First-principles data

We ran PBE on C substituting for N (next to 4 Ga) in Ga2AlN3 in P3m1 (under +4.5% of biaxial strain in the (0001) plane ({111} on the underlying cubic axes), 1 in 12) (remark: doubtful: the moment doesn't fit the electron count, so bands are partly filled on this k-mesh) and found that its net spin magnetization integrated over the cell is 0.516 μB and its highest spin moment of any atom is 0.077 μB.
When the neutral H interstitial in ordered Hf0.75Ti0.25O2 in I-42m, tetragonal (24 atoms per supercell) is calculated with LDA, the net spin magnetization integrated over the cell is 0.999 μB and the highest spin moment of any atom is 0.481 μB.
We ran revPBE on Au substituting for Zn in ordered Cd0.5Zn0.5S in R3m, rhombohedral (substitution level 1/7) (remark: doubtful: the moment doesn't fit the electron count, so bands are partly filled on this k-mesh) and found that its net spin magnetization integrated over the cell is 0.853 μB and its highest spin moment of any atom is 0.229 μB.
When the neutral Si vacancy (site 2 of 2) in ordered Sn0.25Si0.75O2 in C2, monoclinic (24 atoms per supercell) is calculated with revPBE+D3, the net spin magnetization integrated over the cell is 4 μB and the highest spin moment of any atom is 0.559 μB.
When O substituting for F in Rb2NiF6 in Fm-3m (16.7% O) is calculated with PBEsol+U, the net spin magnetization integrated over the cell is 1 μB and the highest spin moment of any atom is 0.754 μB.
We ran PBEsol on Cu substituting for Fe in BaFeF4 in Cmc21, orthorhombic (substitution level 1/4) and found that its net spin magnetization integrated over the cell is 13 μB and its highest spin moment of any atom is 3.747 μB.
We ran PBEsol on Si substituting for As in paradamite (HZn2AsO5) (substitution level 1/4) (remark: doubtful: the moment doesn't fit the electron count, so bands are partly filled on this k-mesh) and found that its net spin magnetization integrated over the cell is 0.703 μB and its highest spin moment of any atom is 0.099 μB.
When the neutral Al vacancy in ordered Al0.5Ga0.5N in P-4m2, tetragonal (32 atoms per supercell) is calculated with PBEsol+D3 (remark: doubtful: the cell, or its vacuum, may be too small for this result), the net spin magnetization integrated over the cell is 1 μB and the highest spin moment of any atom is 0.406 μB.